AlAs8Bi2Ga5In4 [C2] / HSE (remark: doubtful: it includes the strain energy of another functional's geometry) / energy of mixing from In2Al3As4Bi and In2Ga3As4Bi in the I-4m2 structure 4.955 meV/atom
AuCa4Pt, film with its surfaces parallel to the (101) planes, ~12 Å thick ({111} of the parent cubic lattice) / HLE17 / density of states within about 0.2 eV of the Fermi level 0.397 states/eV per atom
ClMnS2Sb [Pnma] / HSE (remark: not the ground state) / computed widest gap near the Fermi level 2.160 eV / computed gap between filled and empty levels 2.160 eV / largest spin moment on one atom 4.568 μB
HfNb2Sn [P21/m], (010) facet, slab thickness = 5.4 Å / r²SCAN / work function 3.87 eV
AgAuBa2Te6Y2 [Amm2] / r²SCAN / mean distance from Au to its 4 nearest neighbours 2.793 Å
InLu3O6 [R-3] / r²SCAN / mean electron effective mass 0.39 electron masses
CoPd [P-3m1], (10-10) facet, slab thickness = 9.1 Å / r²SCAN / density of states within about 0.2 eV of the Fermi level 0.993 states/eV per atom / spin polarisation near the Fermi level -61.21 % / largest spin moment on one atom 2.164 μB
CHfNZr [P3m1], (11-20) facet, slab thickness = 8.0 Å / AM05 (remark: doubtful: it includes the strain energy of another functional's geometry) / surface energy 3.13 J/m²